Simulation summary

* Ga-Zn-O in the amorphous phase (Ga:Zn at. ratio 2:1), Ga atom (neighbours O at 1.83, 1.85 and 1.95 Å; H at 1.52 Å; nearest metal Ga at 2.72 Å; 1.52 Å from the defect) at an O vacancy holding two H (charge 0; as two H on metals; the missing O was bonded to 3 Ga; nearest metals Ga at 1.8 Å, Ga at 2.1 Å, Ga at 2.2 Å, Zn at 3.4 Å and Ga at 3.5 Å): r2SCAN meta-GGA (remark: not checked against measurements; a learned potential made the glass; with the core hole its sign may differ) ΔE_B(Ga 1s, initial state) with respect to the pristine-film Ga average -0.33 eV, initial-state Ga 1s core-level shift (CLS) from the same atom's binding energy in the pristine structure -0.75 eV
* OH-terminated a-HfO2, 6.7 OH/nm², etch step *Hf + *OH + HCl(g) → *Hf-Cl + H2O(g) (HCl turning OH into H2O), 1.19 nm² cell: transition-state theory on ωB97M-V//r2SCAN+rVV10 (remark: not checked against measurements; a barrierless path may exist; a higher saddle may lie on the way; a lower path may exist; one patch of a glass that a learned potential made; the products lie above the transition state; the saddle covers only a later part of the step) base-10 logarithm of the forward rate per unoccupied site in s⁻¹, from the gas at 1 Torr, 250 °C 4.7, base-10 logarithm of the forward rate per unoccupied site in s⁻¹, from the gas at 1 Torr, 600 °C 3.4, log10(k/s⁻¹) from the start of the reaction path at 25 °C 11.6, log10(k/s⁻¹) from the start of the reaction path at 250 °C 11.8, log10(k/s⁻¹) from the start of the reaction path at 600 °C 12.0
* I-doped CdTe (F-43m, 4.5×10²⁰ cm⁻³, 3.12% of Te sites substituted), periodic array of neutral dopants, at the undoped r2SCAN+rVV10 lattice, no spin-orbit coupling: r2SCAN meta-GGA (remark: not checked against measurements) scattering potential of the dopant for conduction electrons (product of cell volume and r.m.s. matrix element, wave vector change 0.48 Å⁻¹, 1.21 eV from the band edge) 9 eV Å³
* hydroxylated (001) face of anatase-phase TiO2 bearing 4.7 terminal OH groups per square nanometer, surface Ti atom (bonded to 6 O; 1.5 Å below the adsorbate-free surface's top heavy atom) beside the adsorbed product of the step O-H* + Ti(OMe)4 → O-Ti(OMe)3* + MeOH, coverage 0.78 per nm²: r2SCAN+rVV10 (remark: the real surface's full reconstruction is left out; the product may have lower forms) minimum bond distance r_min(Ti–O) 1.77 Å, largest bond length d(Ti–O) 2.37 Å